| Crystal | Symmetry | Functional | Shear modulus [GPa] | Young's modulus [GPa] |
|---|---|---|---|---|
| orthorhombic NbRuNa2O6 | Imma | r2SCAN meta-GGA | 77 | 190 |